{"compound": "TaAl3 (tantalum trialuminide)", "space_group": "I4/mmm, No. 139", "system": "D022 structure, under a constant hydrostatic pressure of 8 GPa, in tension along [001], other stresses relaxed, stress and strain counted from the hydrostatic state", "method": "DFT-r2SCAN", "remark": "past the first instability in r2SCAN", "Ta-Al bond length (most elongated bond of this type) under a tensile strain of 17.5% [angstrom]": 3.072, "Ta-Al bond length (most elongated bond of this type) under a tensile strain of 20% [angstrom]": 3.112, "Ta-Al bond length (most elongated bond of this type) under a tensile strain of 22.5% [angstrom]": 3.153, "Ta-Al bond length (most elongated bond of this type) under a tensile strain of 25% [angstrom]": 3.193, "Ta-Al bond length (most elongated bond of this type) under a tensile strain of 27.5% [angstrom]": 3.235, "Ta-Al bond length (most elongated bond of this type) under a tensile strain of 30% [angstrom]": 3.277}